Calculated properties

## AgCdVO4 (space group Pnma, no. 62)
an optimally tuned hybrid (PBE-based) results
tuned short-range Fock exchange fraction α: 40.6 %
spatial spread of the Wannier orbital on which the hybrid functional is tuned: 0.76 Å²